Simulation summary

| Formula | Space group | System | Method | Remark | Result |
|---|---|---|---|---|---|
| (010) KGeF3 surface | P21/m, #11 | 11.2 Å film | sX-LDA | - | electron affinity χ 1.80 eV |
| BiSb3V4O16 | P2, #3 | - | r2SCAN meta-GGA | doubtful: two programs disagree under PBEsol | effective mass of electrons 1.48 m0 |
| CuIn2AsS2 | I-4m2 | (100) surface, 8.1 Å film | HSE06 hybrid DFT | - | electron affinity χ 4.47 eV |
| Ge2BiSbS2Te3 | Cm, #8 | - | r2SCAN+rVV10 | doubtful | effective mass of electrons 0.26 m0 |